According to PBEsol+SOC, a nanosheet of monoclinic MnPtSe4 in No. 12 (2L) (remark: not the ground state) has a maximum local spin moment of 3.015 μB and a largest magnitude of the atomic orbital moment μ_L of 0.030 μB.
At the DFT (LDA) level, a (001) film of Ba2CoN2 (about 13 Å thick (on the ordered crystal's own axes)) shows a work function of 1.7 eV.
At the PET-OMat-S (machine-learned potential) level, W at the Ru position (W_{Ru}) in marcasite-type ruthenium dinitride (1 out of 8) shows an energy of substitution of -0.6 eV.
At the DFT (PBEsol) level, C at the N position (C_{N}) in orthorhombic NSnZr3 in No. 63 (1 out of 6) shows a mean density of states in a window of roughly ±0.4 eV centred on E_F of 0.510 states/eV per atom.